{"formula": "BaCaSi4", "sg": "P6/mmm, #191", "case": "1 + 1 superlattice", "xc": "rSCAN", "density of states N(E) averaged over approximately E_F ± 0.4 eV [states/eV per atom]": 0.470}